Calculated properties

[rSCAN] SnZrO4 (I-4m2, tetragonal): calculated band gap = 3.88 eV
[WC] YGe3 (Cmcm, orthorhombic): calculated band gap = 0.00 eV
[DD-RSH-CAM] In2AlGaS2TeSe (Pm): calculated band gap = 1.80 eV
[DD-RSH-CAM] IrCsO2 (R-3m, rhombohedral): calculated band gap = 3.46 eV
[hybrid DFT (HSE06)] PbMg3Se4 (I-42m, tetragonal): calculated band gap = 2.23 eV
[hybrid DFT (HSE06)] WAu4 (R-3m): calculated band gap = 0.00 eV
[PBEsol+D3(BJ)] Au3CsS2 (P-3m1, trigonal) (remark: doubtful: it relaxed to a cell whose proportions differ from the given one's by over 8%): calculated band gap = 1.39 eV
[r2SCAN+SOC] Ta2PtPd (Amm2): calculated band gap = 0.00 eV
[hybrid DFT (HSE06)] ilmenite-type lithium metaniobate (R-3, rhombohedral): calculated band gap = 5.48 eV [measured: LiNbO3 (R3c): band gap 4.0 eV (approximate value)]
[hybrid DFT (HSE06)] ordered Mg0.75Zn0.25Se (P-43m, cubic): calculated band gap = 3.23 eV
[DFT-PBEsol] Zn2Mg2Ba (I4/mmm, tetragonal): calculated band gap = 0.00 eV
[hybrid DFT (HSE06)] BeCdSSe (P3m1, trigonal): calculated band gap = 1.84 eV
[hybrid DFT (HSE06)] Pd2Hf (Fmmm, orthorhombic): calculated band gap = 0.00 eV
[LAK] ordered Sn0.4Si0.4Ge0.2 (R3m, rhombohedral) (remark: doubtful: so small a gap may close between the k-points): calculated band gap = 0.06 eV
[PBE0] CoCaLiH6 (F-43m, cubic), -1% (110) biaxial strain: calculated band gap = 5.16 eV
[DD-r2SCANH] GaVO4 (Cmcm): calculated band gap = 5.76 eV